Computed values

| Crystal | Space group | System | Functional | Remark | Result |
|---|---|---|---|---|---|
| Cr2MnZnF8 | C2/m | - | r²SCAN | not the ground state | lattice constant a 6.841 Å; lattice constant b 6.601 Å; lattice constant c 6.716 Å; density 4.136 g/cm³; mean distance to the nearest neighbour 1.986 Å; β of the conventional cell 94.92 ° |
| TiAlBr2Cl4 | P-1 | - | r²SCAN | - | net moment 0.12 μB/atom |
| CNbV | P3m1 | neutral Va_Nb (site 1 of 3), 36-atom cell | optB88-vdW | - | density of states within about 0.4 eV of the Fermi level 0.679 states/eV per atom |
| Al2InN5Sc2(010) slab | Imm2 | 4.4 Å film | HSE12 | - | ionization energy 4.83 eV |
| Pt3S4Se4Sn | P3m1 | neutral S_Pt (site 2 of 3), 48-atom cell, from the pure elements | rVV10 | - | defect formation energy 1.73 eV |
| CuHf6Te2(10-10) slab | P-62m | 6.5 Å film | r²SCAN+D3(BJ)-ATM | - | theoretical band gap 0.00 eV |
| BaCaPb(100) slab | Pnma | 8.8 Å film | r²SCAN | - | mean distance to the nearest neighbour 3.294 Å; distance between the film's outermost nuclei 7.977 Å; shortest distance between two atoms 3.075 Å |
| As5B6Sb | Pm | neutral v_As (site 1 of 5), 48-atom cell, from the pure elements | r²SCAN+D3(BJ)-ATM | doubtful: it includes the strain energy of another functional's geometry | defect formation energy 5.87 eV |